Computed values

delafossite silver aluminate [R-3m, No. 166], -0.5% equibiaxial strain in (0001)
functional: PBEsol on HSE06 bands + spin-orbit coupling
mean mobility of electrons over crystal directions at 300 K: 98.82 cm² V⁻¹ s⁻¹
average in-plane electron mobility at 300 K (strain plane): 58.43 cm² V⁻¹ s⁻¹
electron mobility μe normal to the strain plane at 300 K: 179.6 cm² V⁻¹ s⁻¹

ordered SrPb2Sb1.5As0.5 [Cm, No. 8]
functional: r2SCAN
E_f: -0.60 eV atom⁻¹